a-InGaZnO$_{4}$ model prepared by cooling at 270 K/ps, O atom (bonded to 2 In, 1 Ga and 1 Zn; to 2 In and 1 Ga without the defect; 3.86 Å from the defect) at an O vacancy holding two H (charge +2; as one H on metal and a hydroxyl; the missing O was bonded to 3 Zn; nearest metals Zn at 1.8 Å, Zn at 2.2 Å, Zn at 2.5 Å, Zn at 3.2 Å and In at 3.7 Å) / HSE06 on r2SCAN geometries (remark: such values missed their lab check; a learned potential made the glass) / electric quadrupole coupling constant C_Q of the O-17 nucleus: -2.04 MHz